First-principles data

When La2In3Sn [Cm] is calculated with PET-OMAD-S (machine-learned potential), the compression modulus is 56 GPa.

When sulvanite Cu3NbS4 [P-43m] is calculated with DFT (LDA) (remark: doubtful: it includes the strain energy of another functional's geometry), the formation energy is -0.66 eV atom⁻¹.

When Al3In3As2Sb4 [P3m1] is calculated with DFT-PBEsol, the mean atomic volume is 29.7 A^3/atom.

When AgNa2PO4 [I-42m] is calculated with DFT-r2SCAN (remark: without LO-TO splitting), the top zone-centre optical mode is 994 cm^-1.

We ran DFT-HSE06 on LiHS [Ama2] (on the lattice of LiHSe) and found that its lowest q = 0 optical phonon frequency ν_opt (minus sign if imaginary) is 119.5 cm^-1.

We ran revPBE0 on SrB2PtO6 [R-3] (at 6 GPa) and found that its theoretical lowest direct band-gap energy E_dir is 5.109 eV.

We ran GFN1-xTB (tight binding) on CaGa2O4 (calcium gallate) [Fd-3m] (remark: without LO-TO splitting) and found that its top zone-centre optical mode is 566 cm^-1.

When Sn2CuPd2 [P-3m1] is calculated with DFT-PBEsol, the compression modulus is 116 GPa.